Computed values

Within LAK on r2SCAN geometries, a Zn atom (bonded to 4 O; 3.60 Å from the defect) at an O vacancy (charge 0; the missing O was bonded to 1 Ga and 2 Zn; nearest metals Zn at 1.8 Å, Zn at 2.4 Å, Ga at 3.5 Å, Zn at 3.6 Å and Zn at 3.6 Å) in a-InGaZnO4 (remark: such values missed their lab check; a learned potential made the glass; it may ionize in a larger cell; includes a lasting rearrangement of the glass; the sign means little, as η is near 1) is found to have a quadrupole coupling C_Q of ⁶⁷Zn of 43.1 MHz.